Zr4Ir2Co [R-3m], +2% biaxial strain in the (0001) plane / PET-OMat-S (machine-learned potential) / volume 20 Å³/atom
Heusler ZrCo₂Al, on the lattice of ZrCo2Ga / GGA-PBEsol / elastic Debye temperature 483.0 K
tetragonal Pd₇Al [I4/mmm] / EAM (force field) / elastic constant C44 63.68 GPa / Poisson's ratio (Hill average) 0.378 / longitudinal speed of sound in a polycrystal 4.620 km/s / transverse speed of sound in a polycrystal 2.050 km/s / elastic Debye temperature 279.6 K
L10 NiPt [P4/mmm], +2.4% biaxial strain in the (100) plane, other dimensions held / EAM (force field) / energy relative to the unstrained cell 19.98 meV/atom / mean in-plane stress, positive in tension 10.09 GPa